* clean (100) surface of TiN, inhibitor layer of 2,2,6,6-tetramethyl-3,5-heptanedione (enol) (bound by Hthd → C11H19O2* + ½ H2), in-plane cell area 1.78 nm²: r2SCAN+rVV10 (remark: this method missed its lab check on layers' densities and losses) full-layer coverage, until sites run out or further molecules gain over 1.5 eV less than the first 1.7 molecules per nm²
* amorphous HfO2 surface with an OH density of 6.7 nm⁻², inhibitor layer of benzoic acid (bound by PhCOOH + OH* → C7H5O2* + H2O), in-plane cell area 1.19 nm²: ωB97M-V//r2SCAN+rVV10 (remark: r2SCAN+rVV10 missed its lab check on layers' densities and losses; one patch of a glass that a learned potential made) full-layer coverage, until sites run out or further molecules gain over 1.0 eV less than the first 5.0 molecules per nm²
* amorphous Al2O3 surface with an OH density of 7.2 nm⁻², inhibitor layer of (3-aminopropyl)triethoxysilane (bound by APTES + H* → SiC7H18NO2* + C2H6O), in-plane cell area 1.11 nm²: HSE06-D3(BJ)//r2SCAN+rVV10 (remark: r2SCAN+rVV10 missed its lab check on layers' densities and losses; one more molecule would fit; one patch of a glass that a learned potential made; the slab has a lower form) full-layer coverage, until sites run out or further molecules gain over 0.9 eV less than the first 0.9 molecules per nm²
* distorted cubic TaN(100), bare, inhibitor layer of butylphosphonic acid (bound by BuPO3H2 → PC4H10O3* + ½ H2), in-plane cell area 1.54 nm²: optB88-vdW//r2SCAN+rVV10 (remark: r2SCAN+rVV10 missed its lab check on layers' densities and losses; its electronic state is in doubt; r2SCAN+rVV10's magnetism here may be an artefact) full-layer coverage, until sites run out or further molecules gain over 1.9 eV less than the first 5.2 molecules per nm²